clean monoclinic HfO₂(-111) slab, surface Hf atom (bonded to 6 O, and to F of the adsorbate; 1.1 Å below the adsorbate-free surface's top heavy atom) beside intact adsorbed CHF3, 0.76 nm⁻² coverage by r²SCAN ΔSCF on r²SCAN+rVV10 geometries (remark: its lab check passed, but had no case like this; its calibration, in a metal, may not carry over; less sure for a transition metal in a compound) => BE(Hf 4f7/2) relative to E_vac of the surface prior to adsorption (single-line experimental calibration) 21.86 eV
amorphous In-Zn oxide (In:Zn = 1:3), In atom (bonded to 5 O; 3.66 Å from the defect) at interstitial H (charge +1; as a hydroxyl; nearest metals Zn at 2.4 Å, Zn at 2.4 Å, Zn at 2.5 Å, Zn at 2.5 Å and In at 3.0 Å) by r2SCAN meta-GGA (remark: not checked against measurements; a learned potential made the glass; includes a lasting rearrangement of the glass; without the cell's charged background, about 0.2 eV higher per unit of positive charge; with the core hole its sign may differ) => In 1s binding energy shift in the initial-state approximation, relative to the In mean in the pristine film -0.01 eV, defect-induced initial-state shift in the In 1s binding energy of the same atom -0.23 eV
MoO₂Br₂ on Si-terminated tetragonal MoSi₂(112) with 6.5 preadsorbed Br atoms per nm², surface cell area 1.24 nm² by rev-vdW-DF2 (remark: this method missed its lab check on clean surfaces; the surface itself rearranges; it may split as it lands; the layer has a lower arrangement that the search missed) => adsorption energy, with more negative values meaning stronger binding -1.93 eV
HF attack on the Si-O bond of the SiF₃-OAl(OH)₃⁻ cluster, a model of Al silicate, in water, 3 extra explicit H2O, [etchant] = 1 M, associative pathway by LC-ωPBE-D3(BJ)/SMD//B3LYP-D4 (remark: this method missed its lab check; includes the metal's uptake of water; the metal may hold too few waters; forms with a further bridge, which can be much lower, were left out) => Int3 adduct free energy vs. free reactants (25 °C) -11.2 kJ mol⁻¹, relative Gibbs energy of intermediate 4 (adduct, 25 °C, separated reactants taken as zero) -3.9 kJ mol⁻¹, ΔG(TS5, Si-O breaking) at 25 °C relative to separated reactants 24.4 kJ mol⁻¹, ΔG(separated reactants → product complex) at 25 °C 4.2 kJ mol⁻¹
Si(110), with one H on each top Si atom, etch step (*Si)(*SiH)2Si• + BCl3(g) → (*Si)(*SiH)2SiCl + BCl2(g) (the dangling bond taking Cl from BCl3), 1.25 nm² cell by RPBE//r²SCAN+rVV10 (remark: not checked against measurements) => adsorption energy ΔE_ads of the unreacted species (more negative = more strongly bound) 0.13 eV, E(separated products) − E(separated reactants) 1.05 eV, reaction energy from separated reactants to adsorbed products 1.19 eV, desorption energy E_des of the volatile product -0.15 eV
H₃PO₄ cleavage of the Si-O bond in Si(CH₂NH₂)(OH)₂-OSiH₃, a cluster model of a low-k film or silane monolayer, in aqueous solution, 3 extra explicit H2O, [etchant] = 1 M, associative pathway by r²SCAN-D4/SMD//B3LYP-D4 (remark: this method missed its lab check) => effective activation Gibbs energy at 25 °C (maximum rise above the lowest preceding minimum, reactants included) 49.5 kJ mol⁻¹, log₁₀(k_TST/s⁻¹) per bond (25 °C, [etchant] = 1 M) 4.1
(110) facet of CoF₂, reaction Co* + 2 F* + 2 Al(CH3)3(g) → Co vacancy + Co(CH3)2(g) + 2 AlF(CH3)2(g) at a top Co atom (originally bonded to 5 F), 1.25 nm² surface cell by rev-vdW-DF2//r²SCAN+rVV10 (remark: r2SCAN+rVV10 missed its lab check on which materials etch; its electronic state is in doubt) => overall reaction energy per atom removed 1.93 eV
shorted metal-ferroelectric-metal structure of Pca2_1 ZrO₂(111) with Ru(0001) as top and bottom electrodes, 6 cation planes thick, hcp Ru strained to fit the film, abrupt single-domain model, polarization counted from cubic fluorite, with 1/2 O added and 1/2 H added for each outermost cation at its top interface, polarized away from the top interface by r²SCAN+rVV10 (remark: not checked against measurements) => change in conduction band offset at the top electrode relative to the stoichiometric interface 0.35 eV
elementary step AlH(CH₃)₂* → Al(CH₃)₂* + H* on the Al-terminated (001) surface of θ-phase CuAl₂ at a preadsorbed Cl coverage of 9.6 nm⁻², surface cell area 1.46 nm² by optB88-vdW//rev-vdW-DF2 (remark: the same calculation in rev-vdW-DF2 missed its lab check on clean surfaces' barriers; the layer has a lower arrangement that the search missed; the surface itself rearranges; the layer rearranges into a higher form than its reference, and a lower one may exist; may include a further rebuilding of the surface; any barrier to entering the layer is left out) => apparent activation energy relative to the gas-phase reactant -1.22 eV
amorphous In-Ga-Zn-O (In:Ga:Zn = 1:4:1), O atom (bonded to 3 Ga; to 4 Ga without the defect; 3.81 Å from the defect) at an O vacancy holding two H (charge 0; as two H on metals; the missing O was bonded to 2 Ga and 1 Zn; nearest metals Ga at 1.8 Å, Ga at 2.4 Å, Zn at 2.6 Å, Ga at 3.0 Å and Ga at 3.6 Å) by HSE06 on r²SCAN geometries (remark: such values missed their lab check; a learned potential made the glass; includes a lasting rearrangement of the glass) => ¹⁷O quadrupolar coupling constant C_Q 5.53 MHz
fluorine ingress at the (111) face of molybdenum, initial state: most stable subsurface site down to 2.15 Å, final state: most stable site 2.15–4.3 Å deep, moving atom: the most weakly adsorbed of 5 F per cell (9.7 nm⁻²), others remain adsorbed by BEEF-vdW on rescaled rev-vdW-DF2 geometries (remark: not checked against measurements; metastable, as a structure with another adatom moved lies lower) => overall electronic energy barrier (w/o ZPVE) 0.36 eV
Ga-on-Hf substitutional defect near the amorphous HfO₂/amorphous InGaZnO₄ heterointerface, at a depth of 5.9 Å in amorphous HfO₂ from interface 2, 7-fold coordinated by O by HISS (remark: one site in one model; a metastable level in HSE06; involves a charge at which the stack's own anions bond to each other; the same calculation in HSE06 missed its lab check) => +1/0 trap level above the valence band edge of amorphous InGaZnO₄ 2.64 eV
a-InGaZnO₄ (cooling rate 3 K/ps), Zn atom (bonded to 4 O; 2.89 Å from the defect) at an O vacancy with one H 2.9 Å away (charge -1; as H on metal; the missing O was bonded to 3 In; the metals nearest to the vacant site are In at 1.9 Å, In at 1.9 Å, In at 2.0 Å, Zn at 2.9 Å and Ga at 3.5 Å) by HSE06 on r²SCAN geometries (remark: such values missed their lab check; a learned potential made the glass; metals trap two of the electrons, and in HSE06 such forms are almost never as stable as charge +1; includes a lasting rearrangement of the glass) => electric quadrupole interaction constant C_Q(⁶⁷Zn) 19.4 MHz
NiCp2 adsorbed on Ir(111), with a quarter layer of O in fcc hollows (2×2), adsorbed without dissociation, 0.98/nm² by r²SCAN+rVV10 (remark: partly dissociated, with a bond stretched by over 18%) => E_def(surface) 0.28 eV, distortion energy of the adsorbate, E_dist,ads 5.86 eV, adsorbate-surface interaction energy E_int at the adsorbed geometry -8.08 eV
one Fe adatom at the A step of Cu(111), the step with a square microfacet by r²SCAN+rVV10 => first-neighbor distance to Cu at the foot of the step 2.42 angstrom, atoms-in-molecules (Bader) charge at the step foot 0.39 e, magnitude of the Hirshfeld spin moment at the step's foot 3.35 μ_B
charge-compensated Zn-doped tetragonal ZrO₂ (P42/nmc) with Zn on 3.12% of cation sites and vacancies on 1.56% of O sites, coherent with the (111) plane of the polar phase at -2% biaxial strain, in its own most stable orientation, one SQS supercell (Zr₃₁ZnO₆₃) by r²SCAN+rVV10 (remark: not checked against measurements) => calculated energy band gap (counting any defect levels) 4.38 eV
reaction Al(EtCp)(CH3)2* → Al(EtCp)(CH3)* + CH3* on Al-terminated NiAl(100) by optB88-vdW//rev-vdW-DF2 (remark: the same calculation in rev-vdW-DF2 missed its lab check) => apparent activation energy relative to the gas-phase reactant -2.47 eV
water-phase oxidation of Ge-H in the germanium model cluster GeH₂(GeH₃)-H by H₂O₂ with HCl, one-step oxidation by 1 molar preassociated etchant with 3 added explicit waters by ωB97M-V/SMD//B3LYP-D4 (remark: this method missed its lab check) => G(reactant complex) − G(separated reactants) at 25 °C 23.3 kJ mol⁻¹, ΔG(separated reactants → product complex) at 25 °C -354.1 kJ mol⁻¹
4H-SiC(0001) with one hydrogen atom on every top Si atom, reaction Si-H* + WF6 → Si-WF5* + HF (ligand exchange on a hydrogen-ended surface), 0.98 nm² supercell by r²SCAN+rVV10 (remark: on the hexagonally stacked one of this polytype's two terraces; so low a frequency is only rough) => lower limit of the transition-state imaginary vibrational frequency 105 cm-1
loss of the acetylacetonate ligand from Al(acac)(CH₃)₂* giving Al(CH₃)₂* + acac* on Ni(111), acac: acetylacetonate by r²SCAN+rVV10//rev-vdW-DF2 (remark: the same calculation in rev-vdW-DF2 missed its lab check; a pose with a barely broken bond is lower; DFT didn't follow the whole path; the top lies below the separated reactants or products) => Ea from the adsorbed reactant 0.77 eV
Mn_Si substitution at the coincidence-site-lattice interface between tetragonal MoSi₂(110) and β-Si₃N₄(0001), energetically preferred site, 0.53 nm² of interface per solute atom, 3:1 surface cells matched at 29.9°, mismatch strain of 3.1% and 2.8% taken up by Si₃N₄ by r2SCAN meta-GGA (remark: an idealized interface, with no sites tried inside the Si3N4) => shortest Mn–N interatomic distance involving the solute 2.01 angstrom, shortest Mn–Si interatomic distance involving the solute 2.56 angstrom, shortest Mn–Mo interatomic distance involving the solute 2.60 angstrom, q_Bader of the Mn solute 0.62 e, Hirshfeld magnetic moment of the manganese solute 2.77 μ_B, Voronoi volume of the Mn solute 13.3 Å3
one O atom on free-standing monolayer h-BN with a four-atom hole (one N and its three neighbours) by rev-vdW-DF2 on r²SCAN+rVV10 geometries (remark: barely checked against measurements) => adsorption energy at the most favorable site (isolated-atom reference, positive if exothermic) 5.11 eV
titanium (Ti) (space group No. 194), Ca_Ti by PBEsol on r²SCAN geometries (remark: not checked against measurements) => E_sol(Ca) vs. bulk Ca 1.98 eV
the transition state in the aqueous cleavage of the Sc-O bond of ScCl2(H2O)-OSc(OH)2(H2O) (a cluster model of Sc2O3) by acid hydrolysis with H3O⁺, 3 further explicit waters, etchant at 1 mol/L, hydrolysis; at this point: Sc-O breaks by B3LYP-D4/C-PCM => internuclear distance of the scissile Sc–O bond to the leaving group 3.109 angstrom, unsigned wavenumber of the imaginary mode 80 cm-1